First-principles data

Crystal, Symmetry, Case, Functional, Remark, Result
cubic PbZr3O4F6, "Fm-3m, no. 225", -, GGA-PBEsol, -, conduction-band effective mass 1.06 m_0
trigonal CdZn5O6, "P3m1, no. 156", "neutral vacancy on the cadmium sublattice (V(Cd)), supercell of 48 atoms", GGA-PBEsol, "doubtful: the moment doesn't fit the electron count, so bands are partly filled on this k-mesh", theoretical highest occupied to lowest unoccupied eigenvalue gap 0.000 eV